First-principles data

BaYPt2 (P4/mmm), (110) surface, 10.1 Å film by MS-PBEl (remark: doubtful: it includes the strain energy of another functional's geometry) => E_surf 0.7 J/m^2
Ru2RhCoAl4 (R3m), (11-20) surface, 8.3 Å film by r2SCAN meta-GGA (remark: doubtful: it includes the strain energy of another functional's geometry) => E_surf 2.5 J/m^2
Ir4LaGe6(001) surface (I-42m, tetragonal), 8.9 Å film by DFT (PBEsol) => E_surf 1.3 J/m^2
TiCsO6I(11-20) surface (P312, trigonal), 5.2 Å film by vdW-DF2 (remark: doubtful: it includes the strain energy of another functional's geometry) => E_surf 0.5 J/m^2
InPd2Pu2(100) surface (P4/mbm, tetragonal), 11.1 Å film by PET-OMat-S (machine-learned potential) (remark: not the ground state) => E_surf 1.1 J/m^2
PdPt4Fe(101) surface (P4/mmm, tetragonal), 10.6 Å film by HSE06 hybrid DFT (remark: doubtful: it includes the strain energy of another functional's geometry) => E_surf 1.8 J/m^2
AlTi4C2S(11-20) surface (P-6m2, hexagonal), 4.7 Å film by DFT-LDA (remark: doubtful: it includes the strain energy of another functional's geometry) => E_surf 2.7 J/m^2
In6Zr5Y(001) surface (Immm, orthorhombic), 20.0 Å film by r2SCAN meta-GGA => E_surf 1.4 J/m^2
BaSrMgPd (R3m), (11-20) surface, 9.1 Å film by AM05 => E_surf 0.6 J/m^2
La5Mg4Ca(110) surface (P4/mmm, tetragonal), 8.3 Å film by PET-OMat-S (machine-learned potential) => E_surf 0.6 J/m^2
CuV9(010) surface (Cmmm, orthorhombic), 5.9 Å film by DFT (PBEsol) => E_surf 2.6 J/m^2
Ta2Ru (P4/mmm), (110) surface, 4.5 Å film by BEEF-vdW => E_surf 2.5 J/m^2